Calculated properties

Ti7GaN2 (Fm-3m), H substituting for N, 1 in 8 by r2SCAN+D3(BJ)-ATM → substitution energy 3.66 eV
trigonal Mg₄Zn₄S₇Se (P3m1, #156), neutral S vacancy defect (Vac_S) (site 3 of 7), supercell size: 48 atoms by hybrid DFT (HSE06) → calculated largest energy gap near the Fermi level 2.914 eV, calculated occupied-unoccupied gap 2.914 eV
tetragonal La₂Au₄Al₃Si (P-4m2, #115), neutral Au vacancy defect (Vac_Au) (site 1 of 3), supercell size: 30 atoms by MS-B86bl → density of states within about 0.4 eV of the Fermi energy 0.499 states/eV per atom
trigonal SrMg₂P₂O₈ (P-3, #147), (10-11)-oriented surface, d_slab = 11.8 Å by HSE12s → calculated minimum direct band gap 6.313 eV
rhombohedral Ga₂B₅P₆Sb (R3m, #160), neutral B vacancy defect (Vac_B) (site 5 of 5), 42-atom supercell, referenced to the pure elements by r2SCAN+D3(BJ)-ATM (remark: doubtful: a label or description may not fit the structure that was computed) → energy of formation 1.33 eV
orthorhombic Ba₂Au₃Ga₄Ge (C222, #21), Cd replacing Ga (Cd_Ga) (site 2 of 3), 1 in every 12 substituted by HSE12s → density of states within about 0.4 eV of the Fermi energy 0.436 states/eV per atom
trigonal InGa₅S₆ (P3m1, #156), Zn replacing In (Zn_In), 1 in every 4 substituted by DFT (LDA) (remark: doubtful) → total spin magnetic moment of the cell 0.332 μ_B, largest atomic spin magnetic moment 0.044 μ_B
orthorhombic In₅AlAs₂Sb₄ (Pmm2, #25), neutral In vacancy defect (Vac_In) (site 1 of 5), supercell size: 24 atoms by DFT-PBEsol → density of states within about 0.4 eV of the Fermi energy 0.382 states/eV per atom
Tb2O2Te (I4/mmm), (101) surface, 7.4 Å film by DFT-PBEsol → average nearest-neighbor distance 2.346 Å, film thickness measured between the outermost atomic centers 5.733 Å, shortest interatomic contact 2.089 Å
Mg5Zr4, (101) film, about 8 Å thick ({103} on the underlying tetragonal axes), with Cd for the outermost Mg by DFT-PBEsol → workfunction 3.93 eV
monoclinic yttrium orthoniobate by hybrid DFT (HSE06) → calculated largest energy gap near the Fermi level 5.216 eV, calculated occupied-unoccupied gap 5.216 eV [experiment: optical gap = 4.3 eV (luminescence excitation spectrum)]
hexagonal Ba₅Ca (P-62m, #189), (10-10)-oriented surface, d_slab = 19.1 Å by hybrid DFT (HSE06) (remark: doubtful: it includes the strain energy of another functional's geometry) → γ_surf 0.33 J/m2
K2AlH5 (P4/mmm), neutral Cu interstitial, 32-atom cell, from the pure elements by PET-OMat-S (machine-learned potential) → energy of formation 1.68 eV
Cs2Te3 (Cmc21), (110) surface, 13.7 Å film by DFT (r2SCAN) → electron affinity (EA) 3.07 eV
tetragonal TaAu₂Cu (P4mm, #99), (110)-oriented surface, d_slab = 4.1 Å by MS-PBEl → density of states within about 0.2 eV of the Fermi energy 0.795 states/eV per atom
tetragonal Rb₂CrCl₄ (dirubidium tetrachlorochromate) (I4/mmm, #139), (100)-oriented surface, d_slab = 12.4 Å by TM (remark: doubtful: it includes the strain energy of another functional's geometry) → γ_surf 0.25 J/m2
orthorhombic Ti₂WAl₉ (Fmmm, #69) by hybrid DFT (HSE06) → calculated bandgap energy 0.00 eV
tetragonal MgLaY (I4mm, #107) by PET-MAD-S 1.6 (machine-learned potential) → elastic stiffness constant C44 32.71 GPa, VRH Poisson's ratio 0.278, v_L (polycrystal) 3.606 km/s, transverse elastic wave velocity in the polycrystal 2.000 km/s, Debye temperature from elastic constants 209.5 K
HfTaS2Se2 (P3m1), Cl substituting for S (next to 3 Hf), 1 in 8 by rev-vdW-DF2 (remark: doubtful: it includes the strain energy of another functional's geometry) → substitution energy 0.18 eV
orthorhombic TiMo₃S₆Se₂ (Pmm2, #25), neutral S vacancy defect (Vac_S) (next to 2 Mo and 1 Ti), supercell size: 24 atoms by GFN1-xTB (tight binding) (remark: doubtful: it relaxed to a cell whose proportions differ from the given one's by over 8%) → density of states within about 0.4 eV of the Fermi energy 0.527 states/eV per atom
tetragonal LaCuAuGe₂ (I-4m2, #119) by DFT-PBEsol → calculated bandgap energy 0.00 eV
Pd2AuIn (P4/mmm), neutral C interstitial, 32-atom cell by DFT (r2SCAN) → maximum host-atom displacement 0.170 Å
K4PdP2S8 (P-1), O substituting for S (site 4 of 4), 1 in 16 by MACE-MPA-0 (machine-learned potential) (remark: doubtful: it relaxed to a cell whose proportions differ from the given one's by over 8%) → substitution energy -1.76 eV
Ga6Se5S (P3m1), neutral Se interstitial, 36-atom cell, from the pure elements by HSE06+D3(BJ) (remark: doubtful: it includes the strain energy of another functional's geometry) → energy of formation 1.65 eV
NiAu, (001) film, about 14 Å thick, with Cu for the outermost Au by MS0 (remark: doubtful) → workfunction 4.23 eV
orthorhombic LaAuAl (Imm2, #44), (100)-oriented surface, d_slab = 6.9 Å by hybrid DFT (HSE06) → density of states within about 0.2 eV of the Fermi energy 0.595 states/eV per atom
orthorhombic GaAl₂As₃ (Cmc2₁, #36), (010)-oriented surface, d_slab = 10.4 Å by DFT (r2SCAN) → γ_surf 0.71 J/m2
hexagonal Y₂Fe₃Si (P6₃/mmc, #194), (10-10)-oriented surface, d_slab = 13.2 Å by DFT (r2SCAN) → magnetization M 1.11 μB per atom
rhombohedral BaCaIrGa (R3m, #160) by hybrid DFT (HSE06) → density of states within about 0.4 eV of the Fermi energy 0.672 states/eV per atom
monoclinic CsRb₃Cu₂P₂ (Pm, #6) by DFT (r2SCAN) → a-axis lattice constant 6.240 Å, lattice parameter b 6.074 Å, c 6.770 Å
Ga5As3Sb2 (Cm), neutral Ga vacancy (next to 4 As), 30-atom cell, from the pure elements by SevenNet-0 (machine-learned potential) → energy of formation 2.08 eV
monoclinic In₃Te₄ (C2/m, #12) by rev-vdW-DF2 → volume per atom 31.1 Å3/atom